Simulation summary

crystal & space group & system & functional & remark & result \\
\hline
AlCo2Ti & P4/mmm, #123 & - & LAK & - & density of states N(E) averaged over approximately EF ± 0.2 eV 0.752 states/eV per atom; mean Fermi velocity ⟨vF⟩ 2.634 10⁵ m/s \\
Cr4Nb5 & I4/mmm, #139 & - & PBEsol & - & density of states N(E) averaged over approximately EF ± 0.2 eV 0.793 states/eV per atom \\
Nb2Ge & I4/mmm, #139 & - & LDA & - & density of states N(E) averaged over approximately EF ± 0.2 eV 0.547 states/eV per atom; mean Fermi velocity ⟨vF⟩ 4.633 10⁵ m/s \\
AlCu3Ag4 & I4/mmm, #139 & - & r2SCAN+rVV10 & - & density of states N(E) averaged over approximately EF ± 0.2 eV 0.285 states/eV per atom \\
ZrTe3 & P4/mmm & - & PBEsol & doubtful & density of states N(E) averaged over approximately EF ± 0.2 eV 0.944 states/eV per atom; mean Fermi velocity ⟨vF⟩ 4.406 10⁵ m/s \\
SnZnCu2Se2Te2 & C2, #5 & uniaxially strained by +2.25% along [001], zero transverse strain & SG4 & - & density of states N(E) averaged over approximately EF ± 0.2 eV 0.089 states/eV per atom \\
Al2ZnCuY & I4mm, #107 & - & OFR2 & - & density of states N(E) averaged over approximately EF ± 0.2 eV 0.368 states/eV per atom \\
NiPd5Ge4 & Pm, #6 & -0.75% axial strain in the [100] direction & HSE06 & - & density of states N(E) averaged over approximately EF ± 0.2 eV 0.144 states/eV per atom; elastic strain energy 0.315 meV/atom; σ (uniaxial, tension positive) -0.762 GPa \\
Al2PtHf6 & P-62m, #189 & uniaxially strained by +1.6% along [1-100], zero transverse strain & LDA & - & density of states N(E) averaged over approximately EF ± 0.2 eV 0.912 states/eV per atom \\
Mo2Sr2NO5 & P4/mmm, #123 & - & LDA & - & density of states N(E) averaged over approximately EF ± 0.2 eV 0.242 states/eV per atom \\
quaternary Heusler CoFeCrGe & F-43m, #216 & +1.6% biaxial (001) strain at constant perpendicular cell length & LDA & - & density of states N(E) averaged over approximately EF ± 0.2 eV 0.806 states/eV per atom; mean Fermi velocity ⟨vF⟩ 1.313 10⁵ m/s; spin polarization around the Fermi energy 97.53 %; highest spin magnetic moment among all atomic sites 1.618 Bohr magnetons; MCA energy (positive for easy-axis anisotropy) -0.011 meV/atom; volumetric magnetocrystalline anisotropy Kmc (positive for easy axis, negative for easy plane) -0.152 MJ/m³ \\
In3GaAs3Sb & P4/mmm & - & WC & - & density of states N(E) averaged over approximately EF ± 0.2 eV 0.533 states/eV per atom \\
ZnPbSe2 & R-3m, #166 & pressurized to 1.5 GPa & r2SCAN & - & density of states N(E) averaged over approximately EF ± 0.2 eV 0.027 states/eV per atom \\
Y3O2 & R-3m, #166 & lattice fixed to that of Y3N2 & PBEsol & doubtful: the average over energy may be far from the value at the Fermi level itself, and can even change the other way & density of states N(E) averaged over approximately EF ± 0.2 eV 0.830 states/eV per atom \\
HfZr4N5 & I4/mmm & +1.2% biaxial strain in the (001) plane & EV93 & - & density of states N(E) averaged over approximately EF ± 0.2 eV 0.343 states/eV per atom \\
In2CoNiBi2 & R3m & on the lattice of In2CoNiSb2 & BEEF-vdW & - & density of states N(E) averaged over approximately EF ± 0.2 eV 0.483 states/eV per atom \\